Relaxed structures from a DFT study of Zn on Al's site near the interface of amorphous Al2O3 on amorphous InGaZnO4

They can include metastable forms and reference structures, such as a clean host or a free molecule. Learned potentials proposed many of the starting structures, and made any amorphous part.

A periodic cell (Al51Ga20In20O158Zn21, charge +1), relaxed in HSE06:
270
Lattice="11 0 0 0 11 0 0 0 25.6374" pbc="T T T"
O 7.592 9.493 0.168
O 0.28 9.935 0.218
Ga 8.364 3.757 0.301
In 2.605 3.967 0.462
Zn 6.85 0.229 0.59
Zn 3.6 0.555 0.637
O 5.691 7.28 0.569
O 8.994 5.344 1.069
Ga 5.704 5.364 1.07
In 3.596 7.56 1.067
O 1.439 7.733 1.089
In 9.422 9.097 1.059
O 5.832 3.273 1.222
O 3.855 5.441 1.216
In 10.989 6.151 1.159
O 3.096 2.231 1.602
O 9.131 2.691 1.618
Zn 0.032 2.901 1.648
O 3.361 9.819 1.55
O 0.428 0.965 1.742
Zn 1.486 9.686 1.825
O 5.735 0.308 2.216
O 0.964 4.495 2.166
O 9.685 7.54 2.515
O 8.836 10.556 2.495
Ga 5.816 2.098 2.571
O 6.393 5.623 2.84
Zn 8.462 5.809 2.93
Ga 10.398 0.297 3.099
O 4.33 7.718 3.065
Ga 2.865 2.029 3.405
In 4.302 9.899 3.433
Zn 8.86 2.855 3.522
O 0.435 9.724 3.486
O 1.102 6.727 3.677
O 7.193 1.992 3.779
O 4.619 2.662 3.887
Zn 5.038 4.681 3.982
Ga 1.391 4.882 3.953
Ga 10.775 7.975 3.953
O 2.913 0.346 4.075
In 7.449 10.909 4.179
O 1.653 3.007 4.332
O 9.295 4.552 4.255
Zn 2.919 7.124 4.262
In 6.043 7.36 4.307
O 6.067 9.419 4.357
O 10.124 1.453 4.498
O 3.244 5.182 4.551
O 7.913 6.923 5.032
Zn 1.646 10.182 5.026
O 3.009 8.837 5.122
Ga 5.691 2.396 5.527
O 6.199 4.187 5.509
O 8.791 10.077 5.55
Zn 0.136 2.964 5.657
O 10.654 8.105 5.744
O 0.874 4.913 5.857
O 6.59 0.887 5.956
In 8.254 5.018 5.958
O 5.07 6.844 6.123
In 2.797 4.037 6.363
In 9.806 0.549 6.537
O 4.127 2.317 6.587
In 8.694 8.237 6.62
Zn 0.298 6.532 6.719
O 0.859 10.738 6.723
In 3.876 8.296 6.942
O 9.737 2.614 7.042
Zn 2.726 0.937 7.126
O 1.488 2.547 7.176
O 4.165 10.393 7.303
Zn 5.638 5.408 7.398
O 9.416 6.295 7.376
O 1.752 7.683 7.609
In 6.375 10.827 7.69
O 7.43 4.446 7.785
O 7.061 8.821 7.821
Ga 0.831 9.294 7.904
O 3.991 4.497 7.995
O 8.443 0.429 8.177
In 8.078 2.567 8.509
Ga 4.402 2.722 8.561
O 10.134 9.026 8.602
O 6.073 1.899 8.657
In 0.24 3.024 8.805
Zn 8.562 5.511 9.016
O 4.198 8.326 9.038
O 3.323 1.17 9.113
Ga 3.884 10.221 9.19
O 5.907 6.111 9.29
O 1.973 9.761 9.345
O 10.96 1.085 9.516
O 9.438 3.794 9.642
Zn 2.248 7.586 9.584
In 6.29 8.14 9.649
O 5.688 10.395 9.806
O 1.65 3.893 10.027
In 9.351 10.961 10.032
Zn 1.657 0.505 10.128
Ga 9.984 7.9 10.116
O 8.322 7.056 10.222
O 4.496 3.437 10.377
Ga 4.687 5.294 10.375
O 0.477 6.916 10.403
Zn 6.113 1.262 10.568
O 8.062 1.53 10.596
O 3.203 6.419 10.78
Ga 2.85 3.014 11.196
O 9.746 9.366 11.282
In 1.171 5.311 11.621
O 2.158 1.404 11.713
In 9.185 2.868 11.725
O 3.357 9.35 11.873
O 5.428 5.932 12.039
Zn 7.53 6.266 11.966
Ga 4.202 7.515 11.993
O 5.869 8.485 11.951
O 5.216 1.225 12.252
O 10.951 3.66 12.29
O 8.104 4.518 12.412
Zn 4.966 10.335 12.398
O 2.819 4.24 12.535
O 10.088 1.073 12.747
Ga 0.909 1.251 13.037
Ga 9.776 8.917 13.075
O 8.273 7.754 13.203
Ga 2.258 9.091 13.349
Zn 4.339 4.895 13.43
O 0.517 8.248 13.437
O 3.251 7.351 13.538
Ga 5.892 2.04 13.715
O 0.594 5.576 13.675
Ga 6.658 8.433 13.748
O 7.742 2.167 13.786
O 1.476 10.725 13.911
O 5.854 3.844 14.047
Al 0.056 3.957 14.084
Al 7.736 4.038 14.067
O 6.208 10.176 14.078
O 0.946 2.45 14.38
O 9.473 9.943 14.549
Al 0.632 6.954 14.668
In 9.28 1.073 14.762
O 9.422 3.752 14.846
O 7.46 5.56 15.05
O 5.719 7.598 15.217
O 3.024 9.203 15.16
Al 3.616 7.491 15.349
O 5.299 1.45 15.41
O 4.106 5.676 15.362
O 10.176 7.226 15.602
Al 1.85 10.42 15.645
Al 6.158 10.926 15.67
O 3.055 3.347 15.844
Al 5.813 5.652 15.818
O 1.953 6.738 15.78
Al 9.798 8.968 15.985
Al 1.393 2.47 16.12
O 0.641 4.213 16.085
Al 2.431 4.995 16.066
Al 8.614 6.486 16.07
O 7.808 0.291 16.216
O 2.213 0.934 16.369
O 8.171 8.256 16.351
O 0.39 9.675 16.432
O 10.483 1.825 16.529
Al 4.574 2.74 16.468
Al 9.814 3.556 16.665
O 5.729 4.089 16.81
O 5.489 9.758 16.799
Al 6.476 8.218 16.885
O 8.067 2.797 17.24
O 8.929 5.126 17.185
O 3.94 7.659 17.316
O 6.657 6.398 17.351
Al 7.283 4.311 17.622
Al 7.906 1.147 17.747
O 2.484 5.14 17.824
O 2.703 10.136 17.847
Al 4.177 9.3 17.885
O 4.252 1.921 17.994
O 1.51 2.543 18.09
Al 2.608 1.013 18.209
Al 2.643 6.823 18.245
Al 0.939 9.582 18.152
O 10.289 3.496 18.508
O 1.307 7.907 18.497
O 6.468 0.58 18.63
Al 10.822 1.766 18.636
Al 1.139 4.262 18.652
O 6.718 8.542 18.665
O 10.201 9.106 18.727
O 0.813 0.226 18.866
O 9.222 0.754 18.857
O 0.13 5.711 18.943
Al 7.231 6.839 19.095
Al 9.449 5.04 19.209
O 7.489 4.743 19.32
O 8.958 6.835 19.252
Al 10.693 7.413 19.278
Al 5.081 1.515 19.538
Al 6.388 10.09 19.647
O 4.641 9.479 19.695
Al 9.364 10.226 19.759
O 3.309 6.611 19.854
O 3.395 0.811 19.981
O 5.979 2.9 20.381
O 1.862 4.182 20.358
O 6.122 6.457 20.407
O 0.369 1.925 20.475
Zn 4.723 7.652 20.628
O 7.862 9.779 20.595
Al 0.812 0.211 20.735
Al 6.204 4.702 20.764
O 1.834 9.707 20.751
O 9.749 4.752 20.95
O 5.878 0.446 20.979
Al 2.918 5.422 21.035
O 0.046 7.458 21.025
Al 3.531 10.268 20.979
O 10.235 10.502 21.229
Al 1.259 2.979 21.493
O 4.392 4.591 21.636
Al 6.758 1.883 21.651
Al 0.057 5.767 21.796
Al 1.571 8.152 21.759
O 3.495 8.459 21.965
O 1.835 6.292 22.141
O 8.348 2.459 22.207
O 7.178 4.833 22.331
Al 7.793 9.805 22.347
Al 8.914 4.256 22.434
O 1.031 0.436 22.521
O 2.671 2.476 22.518
O 0.418 3.984 22.637
O 6.226 8.931 22.558
O 3.875 10.983 22.671
Al 4.156 3.348 22.868
O 5.59 2.249 23.009
Al 10.649 10.271 22.98
O 7.312 0.326 23.135
O 9.816 5.931 23.108
O 9.161 9.096 23.154
Al 2.481 0.864 23.297
O 0.789 8.853 23.289
Al 5.456 0.373 23.397
O 5.046 6.548 23.548
Al 4.091 7.952 23.521
Al 6.559 5.773 23.7
Al 8.626 1.669 23.826
Al 9.338 7.436 23.814
O 5.591 9.204 23.852
O 10.027 0.592 24.204
O 9.325 3.563 24.223
O 7.639 7.11 24.209
Al 0.107 3.944 24.34
O 4.13 3.494 24.624
O 2.918 8.188 24.758
O 2.159 0.545 24.951
Al 1.087 8.432 25.026
O 5.214 0.862 25.115
Al 5.744 2.746 25.105
O 6.65 4.633 25.098
Al 6.639 8.214 25.129
O 7.492 2.05 25.185
O 1.028 5.156 25.201
O 10.31 7.663 25.267
O 0.63 2.603 25.352
Al 0.46 0.781 25.514

A periodic cell (Al103Ga40In40O316Zn41, charge +1), relaxed in HSE06:
540
Lattice="11 11 0 -11 11 0 0 0 25.6374" pbc="T T T"
O -3.41 9.481 0.212
O 7.588 9.478 0.168
O 0.277 9.925 0.21
O 0.273 20.92 0.235
Ga -2.641 3.762 0.302
Ga -2.698 14.751 0.299
In 2.585 3.965 0.479
In 2.606 14.954 0.467
O -5.28 7.204 0.643
O 5.672 7.276 0.553
Zn -4.092 11.235 0.649
Zn 6.862 11.221 0.597
Zn 3.592 11.545 0.626
Zn -7.449 11.558 0.678
Ga -5.31 16.343 1.037
Ga -5.297 5.333 1.096
O -2.022 5.348 1.087
In -0.04 6.152 1.135
In -7.4 7.53 1.067
In 3.578 7.552 1.057
O 1.413 7.723 1.061
In -1.584 9.086 1.05
O -1.997 16.323 1.055
O 1.422 18.722 1.134
In -1.58 20.086 1.055
O 3.847 5.436 1.234
O -5.15 14.235 1.16
O 5.83 14.258 1.225
In -0.012 17.134 1.17
O 3.847 16.405 1.255
O 3.353 9.807 1.542
O -1.881 2.697 1.623
O -7.647 9.822 1.584
O -7.926 13.229 1.633
O 3.085 13.214 1.601
O -1.914 13.681 1.605
Zn -0.006 13.891 1.603
O 0.409 0.963 1.747
Zn 0.022 2.899 1.656
O 0.406 11.961 1.715
Zn -9.523 9.654 1.836
Zn 1.475 9.673 1.806
O 0.947 4.503 2.169
O 5.741 11.297 2.226
O 0.939 15.464 2.177
O -5.184 11.297 2.313
O -1.312 7.54 2.512
O 8.822 10.549 2.494
O -2.176 10.568 2.482
O -1.338 18.531 2.517
Ga -5.177 13.118 2.557
Ga 5.814 13.088 2.577
O -4.612 16.61 2.813
O -4.613 5.58 2.876
Zn -2.551 16.797 2.904
Zn -2.541 5.808 2.953
O -6.694 7.704 3.071
O 4.323 7.715 3.059
Ga -0.611 11.297 3.082
Ga 10.385 11.288 3.1
In 4.296 9.892 3.425
Ga -8.139 13.03 3.432
Ga 2.859 13.02 3.403
Zn -2.145 2.848 3.526
O 0.433 9.729 3.477
In -6.716 9.883 3.466
Zn -2.136 13.862 3.517
O 0.419 20.715 3.494
O 1.106 6.737 3.685
O 1.072 17.702 3.69
O 7.186 12.989 3.79
O -3.824 13.054 3.807
Ga -0.223 7.982 3.945
O 4.613 13.649 3.89
O -6.384 13.677 3.872
Ga 1.381 4.891 3.955
Zn -5.974 15.689 3.961
Zn 5.018 15.664 4
Ga 1.37 15.86 3.962
Ga -0.246 18.963 3.953
In -3.604 10.916 4.131
O 2.909 11.337 4.071
O -8.085 11.353 4.121
In 7.44 10.899 4.178
O -1.708 15.566 4.245
O 1.643 3.016 4.343
O -1.692 4.537 4.271
Zn 2.922 7.125 4.271
In -4.975 7.335 4.291
In 6.035 7.355 4.302
Zn 2.89 18.112 4.254
O -4.956 9.392 4.398
O 6.056 9.412 4.361
O 1.661 13.994 4.352
O -0.882 1.446 4.5
O 3.237 5.184 4.55
O -0.873 12.459 4.481
O 3.227 16.175 4.561
O -3.092 6.898 4.998
Zn -9.374 10.175 5.03
Zn 1.638 10.183 5.027
O -3.1 17.929 5.04
O -8.014 8.824 5.119
O 3.002 8.839 5.126
O -2.242 10.075 5.502
Ga -5.291 13.413 5.5
Ga 5.691 13.384 5.529
O -4.818 15.218 5.509
O 6.193 15.174 5.526
O 8.786 10.075 5.551
Zn 0.129 2.978 5.662
O -0.364 8.115 5.736
Zn 0.144 13.944 5.67
O -0.352 19.1 5.744
O 0.875 4.927 5.867
O -4.421 11.885 5.936
O 0.864 15.898 5.871
In -2.751 5.005 5.961
O 6.586 11.873 5.958
In -2.748 16.024 5.95
O -5.928 6.832 6.123
O 5.055 6.85 6.12
In 2.799 4.042 6.364
In 2.794 15.031 6.37
In -1.221 11.538 6.493
In 9.804 11.55 6.533
In -2.339 8.231 6.565
O -6.859 13.327 6.577
O 4.129 13.312 6.593
In -2.309 19.237 6.622
Zn 0.287 6.547 6.718
O -10.149 10.739 6.727
O 0.837 10.735 6.72
Zn 0.295 17.528 6.719
In -7.122 8.29 6.93
In 3.871 8.304 6.945
O -1.263 2.617 7.042
O -1.26 13.596 7.036
Zn -8.259 11.944 7.106
Zn 2.733 11.935 7.136
O 1.494 2.55 7.176
O 1.494 13.535 7.187
O -6.838 10.39 7.288
O 4.161 10.397 7.311
Zn -5.362 5.404 7.402
O -1.6 6.311 7.365
Zn -5.364 16.402 7.38
O -1.588 17.294 7.376
O 1.736 7.699 7.617
O 1.751 18.684 7.604
In -4.627 10.82 7.664
In 6.381 10.827 7.699
O -3.566 4.449 7.794
O -3.937 8.814 7.801
O 7.063 8.822 7.826
O -3.566 15.432 7.775
Ga 0.825 9.312 7.923
Ga 0.832 20.296 7.906
O 3.992 4.498 7.999
O 3.992 15.495 7.996
O -2.559 11.419 8.149
O 8.45 11.433 8.181
In -2.912 13.555 8.505
In 8.086 13.572 8.516
Ga -6.586 13.72 8.556
Ga 4.41 13.723 8.562
O -0.866 20.028 8.598
O -0.858 9.062 8.662
O -4.918 12.892 8.655
O 6.082 12.9 8.657
In 0.25 3.03 8.808
In 0.243 14.015 8.812
Zn -2.433 5.526 9.016
O -6.798 8.326 9.024
O 4.201 8.329 9.04
Zn -2.44 16.499 9.011
O -7.667 12.166 9.103
O 3.334 12.175 9.124
Ga -7.111 10.22 9.178
Ga 3.89 10.225 9.201
O -5.084 6.115 9.293
O 5.913 6.109 9.275
O -9.022 9.763 9.344
O 1.981 9.772 9.353
O -0.029 1.091 9.521
O -1.553 3.804 9.639
Zn 2.251 7.595 9.589
In -4.703 8.145 9.641
O -0.034 12.091 9.55
O -1.561 14.784 9.637
Zn 2.257 18.589 9.576
In 6.296 8.135 9.65
O -5.299 10.382 9.781
O 5.696 10.396 9.809
O 1.651 3.902 10.035
In -1.633 10.92 9.988
In 9.362 10.969 10.037
O 1.666 14.895 10.012
Zn -9.329 11.511 10.128
Zn 1.666 11.51 10.146
Ga -1.016 18.898 10.107
O -2.67 7.066 10.232
Ga -1.008 7.912 10.165
O -2.674 18.048 10.217
Ga 4.692 5.294 10.362
O 0.488 6.928 10.421
O -6.5 14.437 10.372
O 4.515 14.44 10.377
Ga 4.701 16.298 10.386
O 0.481 17.917 10.385
Zn -4.86 12.235 10.555
Zn 6.121 12.267 10.569
O -2.91 12.494 10.59
O 8.072 12.538 10.599
O 3.212 6.422 10.775
O 3.216 17.43 10.773
Ga 2.856 3.023 11.196
Ga 2.864 14.021 11.189
O -1.25 9.377 11.326
O -1.256 20.363 11.275
In 1.185 5.327 11.636
In 1.183 16.315 11.597
In -1.81 2.88 11.73
O -8.834 12.412 11.715
O 2.18 12.415 11.719
In -1.804 13.833 11.735
O 3.372 9.349 11.866
O -7.626 9.364 11.87
O -5.564 5.936 12.045
O 5.44 5.929 12.026
Zn -3.463 6.283 11.979
Ga -6.783 7.522 11.993
Ga 4.216 7.512 11.991
O -5.114 8.487 11.957
O 5.882 8.483 11.953
Zn -3.458 17.253 11.963
O -5.751 12.218 12.238
O -0.066 3.712 12.294
O 5.236 12.22 12.256
O -0.037 14.653 12.262
O -2.901 4.527 12.41
Zn -6.015 10.333 12.415
Zn 4.981 10.331 12.402
O -2.878 15.506 12.403
O 2.831 4.249 12.535
O 2.836 15.259 12.515
O -0.89 1.082 12.742
O -0.88 12.083 12.807
Ga 0.931 1.248 13.054
Ga -1.212 8.94 13.127
Ga 0.942 12.273 13.059
Ga -1.213 19.913 13.067
O -2.709 7.76 13.226
O -2.715 18.745 13.198
Ga -8.725 9.108 13.349
Zn 4.358 4.893 13.43
Ga 2.279 9.096 13.35
Zn 4.343 15.9 13.443
O 0.533 19.261 13.416
O 3.269 7.351 13.537
O 0.535 8.267 13.46
O 3.258 18.355 13.528
O 0.589 16.59 13.636
O 0.617 5.602 13.698
Ga -5.073 13.034 13.7
Ga 5.913 13.039 13.717
Ga -4.325 8.436 13.768
Ga 6.675 8.429 13.751
O -3.224 13.172 13.79
O 7.764 13.176 13.786
O -9.503 10.732 13.935
O 1.531 10.746 13.91
O -5.127 14.838 14.031
O 5.862 14.841 14.044
Al 0.075 14.97 14.048
Al 0.05 3.989 14.087
Al -3.261 4.053 14.069
O -4.77 10.183 14.081
O 6.227 10.173 14.081
Al -3.241 15.04 14.063
O 0.947 2.484 14.361
O 1.03 13.515 14.36
O 9.475 9.939 14.539
O -1.51 9.936 14.62
Al 0.651 17.959 14.637
Al 0.642 6.979 14.697
In -1.704 12.064 14.801
In 9.297 12.07 14.758
O -1.542 14.789 14.838
O -1.58 3.788 14.854
O -3.534 5.576 15.05
O -3.527 16.56 15.046
O -7.934 9.213 15.14
O 3.084 9.218 15.143
O -5.27 7.604 15.224
O 5.743 7.597 15.225
Al -7.371 7.496 15.34
Al 3.646 7.5 15.347
O 4.125 5.684 15.359
O -5.693 12.449 15.383
O 5.317 12.446 15.411
O 4.121 16.689 15.361
Al 1.92 10.441 15.639
O -0.809 18.224 15.568
O -0.803 7.238 15.653
Al -9.103 10.415 15.682
Al -4.829 10.93 15.678
Al 6.178 10.921 15.675
O 3.059 3.368 15.821
Al -5.175 5.674 15.826
O 1.979 6.761 15.792
Al -5.169 16.66 15.825
O 1.963 17.753 15.751
O 3.085 14.387 15.877
Al -1.186 19.959 15.97
Al 1.383 2.497 16.101
O 0.642 4.232 16.093
Al 2.443 5.011 16.064
Al -2.38 6.497 16.079
Al -1.175 8.98 16.088
Al 1.43 13.504 16.111
O 0.681 15.252 16.119
Al 2.453 16.035 16.106
Al -2.357 17.478 16.051
O -3.188 11.306 16.225
O 7.826 11.295 16.217
O -8.792 11.974 16.335
O 8.197 8.242 16.355
O -2.826 8.256 16.373
O 0.464 9.684 16.397
O 2.262 11.967 16.355
Al -6.415 13.752 16.425
O 0.404 20.654 16.416
O -0.527 1.836 16.498
O -0.448 12.864 16.485
Al 4.598 13.745 16.468
Al -1.196 3.558 16.672
Al -1.148 14.577 16.657
O 5.53 9.748 16.812
O -5.5 9.756 16.795
O -5.25 15.087 16.792
O 5.741 15.097 16.803
Al -4.513 8.224 16.92
Al 6.51 8.207 16.904
O -2.081 5.131 17.2
O -2.904 13.798 17.21
O -2.05 16.138 17.187
O -7.049 7.661 17.3
O 3.96 7.658 17.321
O 8.062 13.803 17.264
O -4.347 6.395 17.358
O -4.33 17.388 17.36
Al -3.723 4.323 17.635
Al -3.694 15.303 17.609
O -8.318 10.148 17.725
O 2.49 5.147 17.824
Al -6.842 9.312 17.841
O 2.751 10.148 17.813
Al 7.927 12.146 17.752
Al -3.113 12.156 17.77
Al 4.213 9.294 17.894
O -6.738 12.93 17.938
O 2.528 16.208 17.875
O 4.292 12.923 17.994
O 1.496 2.552 18.075
Al 0.986 9.594 18.11
O 1.557 13.568 18.088
Al 0.942 20.567 18.131
Al 2.645 6.833 18.24
Al -8.399 12.042 18.164
Al 2.646 12.024 18.195
Al 2.733 17.87 18.345
O -0.714 3.493 18.513
O 1.316 7.928 18.492
O -0.671 14.514 18.496
Al 1.122 4.278 18.633
O -0.823 9.117 18.572
O -4.534 11.552 18.641
O 6.496 11.567 18.639
Al -0.121 12.792 18.611
O 1.365 18.924 18.575
Al -0.161 1.765 18.671
O -4.295 8.51 18.704
O 6.751 8.519 18.687
Al 1.169 15.29 18.651
O -0.791 20.078 18.705
O 0.862 11.231 18.835
O -1.69 11.822 18.752
O 0.106 5.734 18.872
O -10.178 11.198 18.865
O 9.247 11.749 18.857
O 0.144 16.722 18.971
Al -3.801 6.811 19.124
Al -3.76 17.801 19.114
Al -1.554 5.057 19.201
Al -0.322 7.433 19.236
Al -1.535 16.025 19.224
O -3.533 4.776 19.335
O -2.065 6.851 19.281
O -3.5 15.693 19.317
O -2.035 17.812 19.308
Al -0.291 18.414 19.319
Al -5.907 12.514 19.475
Al 5.108 12.504 19.54
O -6.48 9.357 19.63
Al -1.558 10.312 19.649
O 4.677 9.463 19.696
Al 6.424 10.076 19.655
Al -4.653 9.984 19.78
Al 9.414 10.22 19.756
O 3.284 6.627 19.859
O -7.686 11.883 19.897
O 3.422 11.803 19.974
O 3.475 17.738 19.953
O -5.041 6.43 20.347
O 1.923 15.223 20.348
O 1.816 4.208 20.353
O 6.105 6.388 20.39
O 5.996 13.888 20.387
O 0.39 1.908 20.472
O -3.043 10.169 20.49
O 0.438 12.932 20.452
O -5.028 13.807 20.454
Zn 4.738 7.616 20.632
O 7.905 9.798 20.602
Al -6.164 7.789 20.734
O 1.904 9.704 20.733
Al -10.098 11.198 20.742
Al 0.895 11.214 20.71
Al -4.802 15.617 20.774
Al 6.167 15.696 20.775
O -1.24 4.752 20.933
O -9.004 9.757 20.853
Al -7.295 10.46 20.948
O -5.448 11.363 20.876
Al 2.9 5.427 21.032
O 0.068 7.457 20.974
Al 3.586 10.26 20.98
O 5.885 11.432 20.984
O -1.238 15.704 20.963
O -0.634 10.421 21.102
Al 2.969 16.47 21.059
O 0.085 18.48 21.055
O 10.32 10.457 21.205
Al 1.254 2.981 21.495
O -4.827 8.802 21.461
Al 1.31 14.002 21.471
O 4.365 4.593 21.629
O 4.404 15.569 21.643
Al 1.578 8.157 21.731
Al 6.767 12.871 21.662
Al 0.049 5.785 21.79
Al -4.412 12.663 21.805
Al 0.07 16.763 21.813
Al 1.657 19.167 21.789
O -7.401 8.283 21.997
O 3.521 8.441 21.965
Al -3.428 9.628 22.121
O 1.84 17.279 22.14
O 1.825 6.3 22.15
O -2.743 13.335 22.238
O 8.352 13.466 22.214
O -3.824 4.859 22.316
O -3.806 15.826 22.315
Al -2.087 4.275 22.423
Al 7.811 9.799 22.353
Al -2.128 15.164 22.394
O 6.244 8.922 22.548
O 1.019 11.423 22.511
O -9.984 11.483 22.543
O -8.328 13.478 22.511
O 2.693 13.456 22.506
O 0.401 3.987 22.639
O 0.463 14.978 22.631
O 3.884 10.974 22.677
O -7.146 10.942 22.751
Al -0.423 10.243 22.873
Al 4.163 14.337 22.882
Al -6.858 14.375 22.896
O -1.966 9.081 22.983
O -4.011 11.118 22.996
O 5.601 13.241 23.022
Al -0.319 21.269 22.972
O -1.223 5.96 23.075
O 7.319 11.322 23.131
O -5.403 13.392 23.117
O -1.155 16.912 23.126
O -1.816 20.093 23.149
O 0.732 8.843 23.251
Al 2.471 11.847 23.282
Al -8.521 11.876 23.318
O 0.822 19.868 23.305
Al 5.462 11.36 23.407
Al 4.092 7.927 23.521
O -5.967 6.478 23.576
O 5.064 6.533 23.553
Al -6.844 7.946 23.62
Al -4.434 5.771 23.72
Al -5.653 10.854 23.714
Al -4.416 16.764 23.684
Al -1.725 7.477 23.761
O 5.6 9.193 23.838
Al 8.633 12.669 23.832
Al -1.644 18.425 23.804
Al -2.309 12.719 23.856
O -1.681 3.573 24.228
O -3.416 7.16 24.197
O -5.623 9.15 24.236
O -1.003 11.538 24.162
O 10.021 11.582 24.213
O -1.685 14.532 24.187
O -3.348 18.113 24.195
Al 0.102 3.928 24.341
Al 0.099 14.95 24.318
O 4.131 14.473 24.637
O 2.896 8.178 24.736
O -6.934 14.499 24.664
O 2.86 19.06 24.774
O 2.156 11.543 24.941
Al 1.053 8.427 24.989
O -8.857 11.543 24.97
Al -5.295 13.652 25.013
Al 1.08 19.401 25.037
O -4.329 4.603 25.1
Al 6.639 8.2 25.12
O 5.219 11.845 25.123
Al 5.754 13.733 25.106
O -4.32 15.647 25.097
O 1.005 5.153 25.2
O -0.733 7.682 25.219
Al -4.433 8.235 25.185
O -5.81 11.823 25.207
O -3.503 12.974 25.165
O 7.498 13.028 25.193
O 1.028 16.128 25.218
O 0.576 13.576 25.316
O -0.684 18.647 25.268
O 0.616 2.595 25.362
Al 0.444 0.769 25.522
Al 0.448 11.754 25.482
